First-principles data

Crystal  Case  Functional  Remark  q_Bader(attacked As) [e]  Bader charge of the leaving selenium [e]  QTAIM charge of the molecule's attacking H atom [e]  Bader charge on the transferred H atom [e]
amorphous phase of As2Se3  reaction As-Se + H2 → As-H + H-Se of one molecule with one As-Se bond, pre-reaction complex at a representative 2.45 Å As–Se bond, attacked As coordinated by 3 Se, leaving Se by 2 As at 85° to that bond  r2SCAN+rVV10  a learned potential made the glass  0.57  -0.34  -0.05  0.01